First-principles data

crystal	symmetry	case	method	remark	result
amorphous Mo60Si15O25 (a-Mo60Si15O25)	-	melt-quenched, static structure	r2SCAN + Kubo-Greenwood on PBEsol geometries	this method missed its lab check on glasses; a learned potential made the glass	residual resistivity 243 μΩ-cm
amorphous GeSe	-	reaction Ge-Ge + CH3OH → Ge-OCH3 + H-Ge of one molecule with one Ge-Ge bond, at one 2.55 Å bond picked for a low transition state, with the attacked Ge bonded to 1 Se and 3 Ge, and the leaving Ge to 3 Se and 1 Ge at angles of 110°, 110° and 127° to the bond	rev-vdW-DF2 on r2SCAN+rVV10 geometries	barely checked against measurements; a learned potential made the glass; other bonds change too; probably about 0.2 eV too low, to judge by coupled cluster on molecules; the highest of 2 saddles; a higher saddle may lie on the way	saddle-point energy (isolated molecule + pristine glass taken as zero) 1.27 eV; activation energy E_a from the lowest-energy pre-reaction state at the bond 0.67 eV
amorphous 1:1:2 indium-gallium-zinc oxide	-	O atom (bonded to 2 In and 1 Zn at 1.93 to 2.07 Å), non-defective cell, melt-quench realization 7	LAK on r2SCAN geometries	such values missed their lab check; a learned potential made the glass	nuclear quadrupole coupling constant C_Q of ¹⁷O 3.33 MHz
the fourth intermediate in the aqueous cleavage of the Si-N bond of Si(NH2)F2-NHSiH3 (a cluster model of silicon nitride) by F⁻ with NH4⁺	-	3 further explicit waters, etchant at 1 mol/L, its parts already together, associative path; at this point: adduct	ωB97M-V/SMD//B3LYP-D4	-	Wiberg bond index of the Si–N bond to the leaving group 0.45; IAO partial charge of the central Si 1.91 e; IAO charge q(N) of the leaving atom -0.93 e; Wiberg bond index of the newly formed Si–O bond 0.61
uncovered Rh(111) surface	-	etch step CF4(g) → CF3 (on 1 Rh) + F (on 3 Rh) (CF4 breaking its C-F bond), 0.99 nm² slab cell	r2SCAN+rVV10	r2SCAN+rVV10's magnetism here may be an artefact	change in zero-point energy from the adsorbed state to the transition state -0.10 eV; zero-point correction to the apparent activation barrier, measured from the separated reactants -0.10 eV; ZPVE correction to the adsorption energy before reaction 0.01 eV; zero-point energy correction to the reaction energy, from separated reactants to product -0.07 eV
regular aluminum–tin bond near the interface of amorphous Al2O3 on SnO(001)	-	0.7 Å into the SnO from interface 1, total charge 0, reaction: Al-Sn + HF → Al-F + H-Sn	r2SCAN+rVV10 + harmonic transition-state theory	one path at one site in one model; may include a change elsewhere in the stack; more than one step, with one saddle converged; only H's modes are counted, with one too many at the saddle; no tunnelling; not checked against measurements	forward H/D kinetic isotope effect at 125 °C 2.5; forward H/D kinetic isotope effect at 400 °C 1.6
wurtzite ZnO(0001) thin-film capacitor with its top and bottom Ta(110) electrodes shorted together	-	single domain, 8 cation planes thick, bcc Ta strained to the film's lattice	HSE06 band edges on the r2SCAN+rVV10 line-up	this method missed its lab check; an electrode reconstructed; an interface reacted; a band edge is near the Fermi level in r2SCAN+rVV10, so carriers may spill into the film	n-type SBH (polarization away from the interface) -0.51 eV; electron Schottky barrier height with polarization pointing toward the interface 0.13 eV; Φ_p (P pointing away from the interface) 3.05 eV; hole Schottky barrier height with polarization pointing toward the interface 2.42 eV
TeZn	-	Be_Zn, chemical potentials referenced to the elemental phases	rev-vdW-DF2 with HSE06 band edges	not checked against measurements	formation energy (E_F = E_g/2) 0.14 eV; lowest-formation-energy charge state at midgap 0.00 e
a-SiO2 surface at a coverage of 4.1 OH/nm²	-	band of the antisymmetric C-H stretch of CH3 bonded to O (6 modes per cell) at the reacting site after the step O-H* + Si(nPr)(OMe)3 → O-Si(OMe)3* + C3H8, 1.5 nm² per periodic cell	r2SCAN+rVV10	one small patch, and a learned potential made the glass; the product may have lower forms	bond length averaged over the stretching bonds 1.092 Å; Cartesian interatomic force constant along the bond 30.2 eV/Å²
CMo	P-6m2	diffusion of interstitial platinum	DFT (r2SCAN)	not checked against measurements	migration barrier within the (001) plane 1.69 eV; migration barrier in all three dimensions 3.14 eV; formation energy of the highest transition state for Pt migration, referenced to bulk Pt 11.54 eV; ΔE (true interstitial − most stable form, on a host atom's site) 1.19 eV; migration barrier for purely interstitial diffusion, without occupying a host lattice site 2.24 eV
amorphous In-Zn-O with In:Zn = 1:3	-	O atom (bonded to 2 In and 2 Zn; 3.32 Å from the defect) at interstitial H (charge -1; as a hydroxyl; nearest metals Zn at 2.3 Å, Zn at 2.4 Å, Zn at 2.4 Å, In at 2.7 Å and Zn at 2.8 Å)	DFT (r2SCAN)	not checked against measurements; a learned potential made the glass; it may ionize in a larger cell; metals trap two of the electrons, and in HSE06 such forms are almost never as stable as charge +1; includes a lasting rearrangement of the glass; without the cell's charged background, about 0.2 eV higher per unit of positive charge; with the core hole its sign may differ	O 1s binding energy shift in the initial-state approximation, relative to the O mean in the pristine film 0.06 eV; O 1s binding energy shift in the initial-state approximation, relative to the same atom without the defect -0.04 eV
Zn-substituted InAlP2 (P-4m2, 6.25% of Al atoms replaced, dopant density 6.8×10²⁰ cm⁻³)	-	ordered alloy, neutral dopants in a periodic supercell, undoped r2SCAN lattice parameters, without SOC	TASK on r2SCAN geometries	the same calculation in HSE06 missed its lab check	hole conductivity effective mass 0.669 m_0; unscreened Drude plasma energy 1.18 eV
amorphous 2:1:2 indium-gallium-zinc oxide	-	O atom (of a hydroxyl; neighbours Zn at 2.02 Å (which has 5 O), In at 2.33 Å (5 O), In at 2.33 Å (5 O); H at 0.991 Å; 0.99 Å from the defect) at interstitial H (charge -1; as a hydroxyl; nearest metals Zn at 2.5 Å, In at 2.7 Å, In at 2.8 Å, In at 3.0 Å and Zn at 3.1 Å)	HSE06 on r2SCAN geometries	such values missed their lab check; a learned potential made the glass; metals trap two of the electrons, and in HSE06 such forms are almost never as stable as charge +1; includes a lasting rearrangement of the glass	nuclear quadrupole coupling constant C_Q of ¹⁷O -4.93 MHz; quadrupolar asymmetry parameter η_Q 0.50
gaseous Fe(CO)4(PMe3)	-	name: tetracarbonyl(trimethylphosphine)iron	binary-encounter-Bethe (BEB) theory on G0W0 levels//ωB97X-D3(BJ)	not checked against measurements	Maxwellian electron-impact ionization rate coefficient at T_e = 2 eV 8.8e-16 m³/s; Maxwellian electron-impact ionization rate coefficient at T_e = 3 eV 5.6e-15 m³/s; Maxwellian electron-impact ionization rate coefficient at T_e = 5 eV 3.4e-14 m³/s; Maxwellian electron-impact ionization rate coefficient at T_e = 10 eV 1.8e-13 m³/s
wurtzite AlN	P63mc	Zr on Al's site, charge -1, spin 1, about C3v symmetry, nucleus: Al with 4 N at 1.89 to 1.92 Å, 4.58 Å from the atom with the most spin	r2SCAN on HSE06 geometries	-	²⁷Al quadrupolar coupling constant 2.69 MHz; net spin within the atom's Voronoi cell 0.012 electrons
bare (0001)-oriented cobalt surface	-	surface Co atom (bonded to 9 Co, and to Cl of the adsorbate; 0.1 Å above the adsorbate-free surface's top heavy atom; one of 6 alike) beside intact adsorbed TiCl4, surface coverage 1.19 nm⁻²	r2SCAN on r2SCAN+rVV10 geometries	-	Co Bader charge (ground state) 0.12 e; Bader charge on Co in the core-hole state, including the charge of the hole -0.01 e; ground-state local spin moment of Co 1.84 μ_B; Co local magnetic moment (spin part, with core hole) 0.49 μ_B; spread of the Co 2p3/2 initial-state shifts across like atoms (highest minus lowest) 0.07 eV